Compound; Symmetry; Case; Method; Remark; Result
K1 Nb3 O8; P21/m; zirconium incorporated on the niobium sublattice (Zr_Nb) (4-fold site), 1 in 12; r2SCAN; -; "net spin moment of the cell 1 μB; largest spin moment on one atom 0.185 μB"
UCuBi2; P4/nmm; (100) surface, 9.0 Å film; PBEsol; not the ground state; "density of states within about 0.2 eV of the Fermi level 2.182 states/eV per atom; spin polarisation near the Fermi level 76.70 %; largest spin moment on one atom 2.285 μB"
Ni9 Sb1 Si2; P4/mmm; neutral antimony antisite on the nickel site (Sb_Ni) (site 4 of 4), 48-atom cell, from the pure elements; r²SCAN+rVV10; -; formation energy 3.14 eV
Ruddlesden-Popper K3Ni2F7; -; barium incorporated on the potassium sublattice (Ba_K) (9-fold site), 1 in 6; AM05; not the ground state; "net spin moment of the cell 7 μB; largest spin moment on one atom 1.554 μB"
La1 N1 Ru2 Si2; I4/mmm; (100) facet, 8.1 Å film; SCAN+rVV10; -; work function 4.36 eV
YPt4Ge; Pmma; (001) surface, 20.5 Å film; PBEsol; -; surface energy 1.01 J/m2
ordered Mg0.5Cd0.25Zn0.25Se; I-42m; (100) facet, 14.8 Å film; HSE06; -; electron affinity 5.15 eV
Ga5 Mn1 Zr1; P4/mmm; aluminum incorporated on the gallium sublattice (Al_Ga) (12-fold site), 1 in 20; PBEsol+DMFT; -; "largest lasting moment of a d shell in the paramagnet 1.097 μB; largest instantaneous moment of a d shell 2.175 μB"
Mo1 S10 Sn4; C2/m; -; rVV10; without LO-TO splitting; highest zone-center phonon frequency 302 cm-1
Ag2 Au1; Immm; (100) facet, 10.0 Å film; PBEsol; -; surface energy 1.21 J/m2
Mo2 Si8 V1 W1; Cmm2; (010) facet, 3.9 Å film; HISS+SOC; -; density of states within about 0.2 eV of the Fermi level 0.599 states/eV per atom
Cu1 Hf1 Pd1 Ti1; P4mm; -; MGGAC; -; calculated band gap 0.00 eV